r2SCAN gives the (100) surface of Cu7Ag intermetallic (space group P4/mmm) (outermost layer half a plane of Cu, subsurface Cu3Ag) a surface energy γ of 1.64 J/m^2.
r2SCAN+rVV10 predicts that the (001) surface of Ge2SbTe4 (space group C2/m) (ending in Te over Ge) has a surface energy γ of 0.35 J/m^2.